When the recoil ejection of F from the surface of α-Al2O3(0001) after fluorination, with 15.3 bridging F per nm² (initial kinetic energy 13.18 eV on the highest F atom (F-Al bonds to the surface: 2), velocity 50° from the outward normal at a random open azimuth, 1.37 nm² cell, 0 K, one trajectory) is calculated with r²SCAN molecular dynamics, the restoring force on the fluorine atom at t = 7.28 fs is 2.36 eV/Å, the restoring force on the fluorine atom at t = 15.13 fs is -0.06 eV/Å, the restoring force on the fluorine atom at t = 23.52 fs is 1.44 eV/Å, the restoring force on the fluorine atom at t = 31.73 fs is 1.75 eV/Å, the restoring force on the fluorine atom at t = 42.78 fs is 1.18 eV/Å and the restoring force on the fluorine atom at t = 53.5 fs is 0.67 eV/Å.